Simulation summary

With DFT (r2SCAN), we obtain for CsCu2Se3 [#63] an atomic volume of 26.8 Å³/atom.